DFT results

1. rhombohedral erbium oxyfluoride: GGA-PBEsol computed bandgap energy 0.39 eV
2. CaMg₂Bi₂ in P-3m1, +1.5% biaxial (0001) strain at constant perpendicular cell length: vdW-DF3-opt2 computed bandgap energy 0.39 eV
3. Ag4Pt2GaSi in P-6m2: GGA-PBEsol computed bandgap energy 0.00 eV
4. CuAl7 in Fm-3m: GGA-PBEsol computed bandgap energy 0.00 eV